Crystal  Symmetry  Functional  Mean electron mass [m_e]
cubic PbZrO3  Pm-3m  DFT-PBEsol  0.27